Simulation summary

According to PET-OMat-S (machine-learned potential), GeSi5C6 [P31m] has an E_f of -0.1 eV atom⁻¹.
According to PBE, Cd2MnS3 [I-4m2] (remark: doubtful: it includes the strain energy of another functional's geometry) has an E_f of -0.7 eV atom⁻¹.
According to SevenNet-l3i5 (machine-learned potential), BaIrO4Sr [I4mm] has an E_f of -1.9 eV atom⁻¹.
According to r2SCAN, Si4TiV [Amm2] has an E_f of -0.4 eV atom⁻¹.
At the LDA level, BiSbSe3 [Cm] shows an E_f of -0.2 eV atom⁻¹.
According to MACE-MPA-0 (machine-learned potential), Cd3MnTe4 [Pmm2] has an E_f of -0.4 eV atom⁻¹.
According to SevenNet-l3i5 (machine-learned potential), Ag2PdSnO4 [I-4m2] has an E_f of -0.5 eV atom⁻¹.
At the PBE+D3 level, BiSb3Te6 [C2/m] (remark: doubtful: it includes the strain energy of another functional's geometry) shows an E_f of -0.2 eV atom⁻¹.